DFT results

| crystal | space group | system | method | remark | formation energy from the elements [eV atom⁻¹] |
|---|---|---|---|---|---|
| C3 N1 Nb2 Ti2 | I4/mmm | - | LDA | - | -1.1 |
| Ti4Fe5CoGa2 | Amm2 | - | SevenNet-0 (machine-learned potential) | - | -0.4 |
| ordered In0.5Al0.25Ga0.25P0.75As0.25 | Pmm2 | - | LDA | - | -0.3 |
| Ga6 Ti1 W1 | C2/m | - | PET-MAD-S 1.6 (machine-learned potential) | - | -0.2 |
| Cd4Mg2Zn2Se3Te5 | Pm | - | PET-OMat-S (machine-learned potential) | - | -0.6 |
| yttrium monochloride | R-3m | two-dimensional crystal, 1-layer | PET-MAD-S 1.6 (machine-learned potential) | doubtful: it includes the strain energy of another functional's geometry | -1.7 |
| Mo3 S4 Te4 V1 | Pm | - | r2SCAN+D3(BJ) | - | -0.6 |
| SrPbTi2O6 | Fm-3m | - | RPBE | doubtful: it includes the strain energy of another functional's geometry | -2.5 |
| Mg2CdZnTeSO2 | Pm | - | PBEsol | - | -1.3 |
| Au2 Cu2 In1 Sn1 | I4mm | - | LDA | doubtful: it includes the strain energy of another functional's geometry | -0.1 |
| ordered In0.25Ga0.75As0.75Sb0.25 | Cm | - | rSCAN | doubtful: it includes the strain energy of another functional's geometry | -0.4 |
| ordered Hg0.5Zn0.5S | P2 | - | PBEsol | - | -0.4 |